Computed values

We ran vdW-DF-C09 on Ni3Pt3Mn2 (No. 99) and found that its net magnetization is 1.14 Bohr magnetons per atom.